First-principles data

Within DFT (PBEsol), Sr₆SiGeO₂ in No. 123 is found to have a computed band gap of 0.00 eV. Within r²SCAN+D3(BJ), C₁₀H₁₀Br₂CdN₆O₂ in No. 2 (on the lattice of C10H10Cl2CdN6O2) is found to have a computed band gap of 2.35 eV. Within HSE06 hybrid DFT, Sn₄C₅ in No. 12 (on the lattice of Sn4N5) is found to have a computed band gap of 0.00 eV. Within HSE06 hybrid DFT, ZnBr₂ in No. 164 is found to have a computed band gap of 4.15 eV. Within mBJ, Ag₂ZnSnSe₂Te₂ in No. 5 is found to have a computed band gap of 0.42 eV. C₆H₄BrPO₂ in No. 1 (at 2 GPa) was studied in DD-r²SCANH, where its computed band gap equals 4.54 eV. HfClI₃ in No. 186 (on the lattice of TiClI3) was studied in HSE06+D3, where its computed band gap equals 3.95 eV. Within RS-DDH, 2H-WSe₂ (+2.25% shear strain between [11-20] and [1-100]) is found to have a computed band gap of 1.39 eV. In experiments on unstrained WSe2 (P63/mmc), the band gap is 1.2 eV (indirect). C₈H₇NO₂ in No. 4 (at 1 GPa) was studied in CAM-B3LYP, where its computed band gap equals 6.37 eV. Ta₂TiSi₂C₅ in No. 156 (P3m1 order with 20% unlike pairs) was studied in OFR2, where its computed band gap equals 0.00 eV. Pt₃Se₄Te₂ in No. 8 (at 3 GPa) was studied in HSE06+D3(BJ), where its computed band gap equals 0.00 eV. Zr₂N₂O in No. 139 was studied in DFT (PBEsol), where its computed band gap equals 1.53 eV.